DFT results

Task: estimate the r2SCAN + Boltzmann transport with a constant mean free path result for BaPt in P63/mmc (r2SCAN-relaxed structure) (remark: this method missed its lab check; a component's sign depends on the scattering that is assumed; the bands' parts of the mean Hall coefficient nearly cancel, so unequal scattering could change even its sign).
Answer: ordinary RH at 295 K (H ∥ a, low-field limit, negative if electron-like) -5.33 ×10⁻¹⁰ m³/C, low-field ordinary RH (295 K, H ∥ c) 11.2 ×10⁻¹⁰ m³/C and ordinary Hall coefficient R0 in the weak-field limit at 295 K, averaged over directions (negative for electron-like carriers) 0.173 ×10⁻¹⁰ m³/C